{"formula": "TaSi₂ (tantalum disilicide)", "sg": "P6₂22", "case": "vacancy on the Ta sublattice (VTa)", "xc": "r2SCAN + dilute-defect thermodynamics with r2SCAN vibrations", "remark": "this method missed its lab check on diffusion in compounds", "lg cd at thermal equilibrium, 400 °C, stoichiometric material, cd per lattice site": -14.8, "base-10 logarithm of the equilibrium number of defects per lattice site at 400 °C in off-stoichiometric material with 0.2 at.% excess silicon": -2.5, "base-10 logarithm of the equilibrium number of defects per lattice site at 400 °C in off-stoichiometric material with 0.2 at.% excess tantalum": -28.9}
{"formula": "Pt₂Al₃", "sg": "P-3m1", "case": "vacancy on the Al sublattice (VAl), site of multiplicity 1 and symmetry -3m.", "xc": "PBEsol + dilute-defect thermodynamics with r2SCAN vibrations", "remark": "the same calculation in r2SCAN missed its lab check on diffusion in compounds", "lg cd at thermal equilibrium, 400 °C, stoichiometric material, cd per lattice site": -14.3, "base-10 logarithm of the equilibrium number of defects per lattice site at 400 °C in off-stoichiometric material with 0.2 at.% excess aluminum": -18.0, "base-10 logarithm of the equilibrium number of defects per lattice site at 400 °C in off-stoichiometric material with 0.2 at.% excess platinum": -10.1}
{"formula": "Ru2Si", "sg": "Pnma", "case": "interstitial Ru, Ru-Ru dumbbell on Ru's site, oriented about ⟨010⟩", "xc": "r2SCAN + dilute-defect thermodynamics with r2SCAN vibrations", "remark": "not checked against measurements", "lg cd at thermal equilibrium, 400 °C, stoichiometric material, cd per lattice site": -29.1, "base-10 logarithm of the equilibrium number of defects per lattice site at 400 °C in off-stoichiometric material with 0.2 at.% excess ruthenium": -27.5, "base-10 logarithm of the equilibrium number of defects per lattice site at 400 °C in off-stoichiometric material with 0.2 at.% excess silicon": -30.7}
{"formula": "Al₃Li", "sg": "Pm-3m", "case": "vacancy on the Li sublattice (VLi)", "xc": "PBEsol + dilute-defect thermodynamics with r2SCAN vibrations", "remark": "the same calculation in r2SCAN missed its lab check on diffusion in compounds", "lg cd at thermal equilibrium, 400 °C, stoichiometric material, cd per lattice site": -5.4, "base-10 logarithm of the equilibrium number of defects per lattice site at 400 °C in off-stoichiometric material with 0.2 at.% excess aluminum": -5.3, "base-10 logarithm of the equilibrium number of defects per lattice site at 400 °C in off-stoichiometric material with 0.2 at.% excess lithium": -5.4}